{"compound": "Ag6Au5In", "space_group": "Immm", "method": "DFT-r2SCAN", "average interband contribution to Im(ε) in the 800–2500 nm range": 21}
{"compound": "LaPt4Sn2", "space_group": "I4/mcm", "method": "DFT-r2SCAN", "average interband contribution to Im(ε) in the 800–2500 nm range": 24}
{"compound": "HT-YbPdSb", "method": "DFT-r2SCAN", "average interband contribution to Im(ε) in the 800–2500 nm range": 20}
{"compound": "PtAg2Au5", "space_group": "Pbam", "method": "DFT-r2SCAN", "average interband contribution to Im(ε) in the 800–2500 nm range": 27}